{"compound": "AgInSn2", "space_group": "No. 123", "system": "(110) face, 7.0 Å thick", "method": "r²SCAN+SOC", "density of states within about 0.2 eV of the Fermi energy [states/eV per atom]": 0.353}